Task: estimate the DFT (PBEsol) result for (Ca, W):HfO2, antipolar orthorhombic Pbca, Ca/(all cations) = 6.25%, W/(all cations) = 6.25% (stress-free, one quasi-random Hf28Ca2W2O64 cell) (remark: not checked against measurements).
Answer: calculated band gap Eg (counting any defect levels) 2.47 eV

Task: estimate the r2SCAN on HSE06 geometries result for Si_La-O_i in hexagonal lanthanum oxide (charge 0, spin 1/2, about C1 symmetry, nucleus: Si with 4 O at 1.65 to 1.66 Å, part of the defect, 3.07 Å from the atom with the most spin) (remark: this charge is never the stable one; the isotropic part lacks core polarization).
Answer: ²⁹Si Fermi contact term 17.9 MHz and ²⁹Si dipolar hyperfine coupling T (A∥ = a_iso + 2T) -0.46 MHz